We ran hybrid DFT (HSE06) on NaZr2BiTe2 [R-3m] (at 4.5 GPa) and found that its theoretical band gap Eg is 0.00 eV.
We ran optB88-vdW on WRu [R3] (cell parameters taken from WMo) and found that its theoretical band gap Eg is 0.00 eV. Measurements on unstrained WRu (phase not stated) find a band gap of 0 eV (a metal, no gap).